Simulation summary

compound, space group, system, theory, result
Ag2ZnSiSSe3, Cm, "+2.4% (001) biaxial strain, out-of-plane dimension fixed", GW (G0W0@r2SCAN), calculated Eg (direct) 1.774 eV
ordered Ba0.5Sr0.5Cl2, P4/mmm, -, AM05, calculated Eg (direct) 5.192 eV
RbAgHgSe2, I-4m2, using the RbAgHgTe2 cell parameters, SCAN0, calculated Eg (direct) 1.496 eV
BeZn3Se2Te2, Pmm2, -, HSE06, calculated Eg (direct) 2.344 eV; median ħω of optical transitions 5.960 eV
MgY2SnO6, P-6m2, -, SG4, calculated Eg (direct) 1.159 eV
Sr4MgSe5, I4/mmm, using the Sr4MgS5 cell parameters, HSE06, calculated Eg (direct) 2.595 eV
Mo3S5Se, R3, -, sX-LDA, calculated Eg (direct) 0.921 eV
rhombohedral BaBiO3, R-3, -3% uniaxial strain along [0001], HSE06, calculated Eg (direct) 2.099 eV; strain energy per atom 6.838 meV per atom; uniaxial tensile stress (negative in compression) -4.204 GPa
InAl2N3, Amm2, -, mBJ, calculated Eg (direct) 2.786 eV
AlB4N5, I-4m2, "biaxial ε∥ = -1%, (100) plane", RS-DDH, calculated Eg (direct) 5.639 eV
In2Cu2Hf2Se5S, Pm, uniaxially strained by +3% along [100], HSE06, calculated Eg (direct) 0.977 eV
C6H3I3, P212121, 6 GPa, mTASK, calculated Eg (direct) 3.450 eV